Computed values

Formula; Space group; Case; Functional; Remark; Result
m-HfO₂; -; point defect Re_Hf, N↑ − N↓ equivalent to 1 μB at q = -4 and 0 μB at q = -5; HSE06 hybrid DFT; "an unsure charge correction; such energies were too low in their lab check"; vertical absorption energy for exciting an electron from the defect at charge -5 to the conduction band 1.42 eV
InGaZnO₄; No. 10; V_O–Si_Ga complex, ordered cation arrangement, O site bonded to 1 Ga and 3 In at 2.15 Å on average, net magnetization 0 μB (q = +3), 1 μB (q = +2); r2SCAN meta-GGA; "one charge is never the lowest (negative U); the pair isn't bound at some charges; such energies were too low in their lab check"; "vertical absorption energy for exciting an electron from the defect at charge +2 to the conduction band 0.92 eV; photon energy of vertical emission on hole capture at charge +2, if radiative 0.88 eV"
beta-Si₃N₄; No. 176; point defect Sb_N, N site with 3 Si ligands, mean bond length 1.74 Å, net spin moment 0 μB when the charge is -2 and 1 μB when it is -3; HISS; "it has rearranged away from the named sites; one charge is never the lowest (negative U); such values missed their lab check"; "vertical absorption energy for exciting an electron from the defect at charge -3 to the conduction band 1.90 eV; photon energy of vertical emission on hole capture at charge -3, if radiative 4.72 eV"
baddeleyite (ZrO₂); -; point defect Co_Zr, N↑ − N↓ equivalent to 5 μB at q = +2 and 4 μB at q = +1; r2SCAN meta-GGA; "the same atoms are lower as another defect; the spin is unsure; one charge would lose its carrier to a band; the host also self-traps holes; such energies were too low in their lab check"; vertical photoionization energy for hole emission from charge state +2 0.67 eV
4H-SiC; No. 186; point defect Bᵢ, spin state with total moment 0 μB for defect charge +3 and 1 μB for defect charge +2, metastable form of the defect at charge +2; HISS; such values missed their lab check; "vertical absorption energy for exciting an electron from the defect at charge +2 to the conduction band 2.97 eV; photon energy of vertical emission on hole capture at charge +2, if radiative 0.71 eV"
hexagonal GaN; -; point defect Ga_N, N↑ − N↓ equivalent to 1 μB at q = -1 and 0 μB at q = -2; HISS; such values missed their lab check; "vertical absorption energy for exciting an electron from the defect at charge -2 to the conduction band 1.05 eV; photon energy of vertical emission on hole capture at charge -2, if radiative 3.01 eV"
beta-Ga2O3; C2/m; vacancy of O next to a vacancy of O, on the O site with 3 Ga neighbours at a mean 1.91 Å and the O site with 3 Ga neighbours at a mean 1.87 Å, net spin 0 μB at charge +2 and 1 μB at charge +1; DD-r²SCAN; "one charge is never the lowest (negative U); such values missed their lab check"; vertical absorption energy for exciting an electron from the defect at charge +1 to the conduction band 2.70 eV
diamond cubic Si; No. 227; Sn_Si–Pt_Si complex, N↑ − N↓ equivalent to 0 μB at q = 0 and 1 μB at q = -1; r2SCAN meta-GGA; "the spin is unsure; such energies were too low in their lab check"; "vertical absorption energy for exciting an electron from the defect at charge -1 to the conduction band 0.10 eV; photon energy of vertical emission on hole capture at charge -1, if radiative 0.67 eV"
low quartz (SiO₂); -; point defect Ge_Si, N↑ − N↓ equivalent to 0 μB at q = 0 and 1 μB at q = -1; r2SCAN meta-GGA; "the same atoms are lower as another defect; such energies were too low in their lab check"; "vertical absorption energy for exciting an electron from the defect at charge -1 to the conduction band 3.10 eV; photon energy of vertical emission on hole capture at charge -1, if radiative 3.50 eV"
bixbyite In₂O₃; -; point defect V_In, In site with 6 O ligands, mean bond length 2.19 Å, net spin moment 3 μB when the charge is +2 and 2 μB when it is +1; HISS; "the same atoms are lower as another defect; the spin is unsure; the host also self-traps holes; such values missed their lab check"; vertical photoionization energy for hole emission from charge state +2 2.36 eV